First-principles data

compound  space group  method  total energy with respect to the P21/c structure [meV per atom]
YTaN<sub>2</sub>O  P3<sub>2</sub>21, trigonal  MACE-MPA-0 (machine-learned potential)  88.96